First-principles data

Compound, System, Functional, Remark, ¹⁷O quadrupole coupling C_Q (eQV_zz/h) [MHz]
amorphous InGaZnO4 cooled from the melt at 3 K/ps, "O atom (bonded to 1 In and 2 Ga; 2.97 Å from the defect) at an O vacancy holding two H (charge +2; as one H on metal and a hydroxyl; the missing O was bonded to 2 In, 1 Ga and 1 Zn; nearest metals Ga at 1.9 Å, Zn at 2.1 Å, In at 2.3 Å, In at 2.5 Å and Zn at 3.3 Å)", LAK on r2SCAN geometries, such values missed their lab check; a learned potential made the glass, 4.42